DFT results

With HSE12, we obtain for a (101) slab of AgZn₄ intermetallic (I4/mmm, no. 139) (8.2 Å thick film) (remark: doubtful: it includes the strain energy of another functional's geometry) a surface energy of 0.72 J/m².

With PET-OMAD-S (machine-learned potential), we obtain for a neutral He interstitial in TlSe-type InGaSe2 (I4/mcm) (32-atom cell, from the pure elements) a defect formation energy of 0.81 eV.

With HSE06 hybrid DFT, we obtain for a substitutional Ta impurity at the Zr site (Ta_{Zr}) (next to 4 Mo and 9 Zr) in Zr₅Mo intermetallic (P4/mmm, no. 123) (substitution level 1/20) (remark: doubtful: the cells may differ in a second way, such as a distortion that only some of them made, so their differences needn't come from the stated change) a density of states within about 0.4 eV of the Fermi level of 1.039 states/eV per atom.

Calculations on Zr2SSe3 (Pmn21) with mBEEF (remark: doubtful: it includes the strain energy of another functional's geometry) yield an energy of formation of -1.52 eV per atom.

Calculations on BeZnGe2As4 (I-4) with SOGGA (remark: doubtful: it includes the strain energy of another functional's geometry) yield an energy of formation of -0.10 eV per atom.

Calculations on a neutral Si vacancy (V_{Si}) (next to 1 Ge, 3 Hf, 4 Si and 2 Ti) in ordered Hf₀.₅Ti₀.₅Ge₀.₂₅Si₁.₇₅ (C2, no. 5) (24-atom supercell, referenced to the pure elements) with PET-OMAD-S (machine-learned potential) yield a defect formation energy of 2.38 eV.

Calculations on a neutral Ti vacancy (V_{Ti}) (next to 6 Al, 2 Cu and 4 Ti) in Ti₆CuAl₅ intermetallic (Cmmm, no. 65) (36-atom supercell) with r2SCAN meta-GGA yield a mean outward shift of the defect site's first shell of neighbours of -0.022 Å and a largest shift of a host atom of 0.070 Å.

With DFT (PBEsol), we obtain for the (001) surface of La5RuTe4 (I4/m) (6.4 Å film) a work function of 3.21 eV.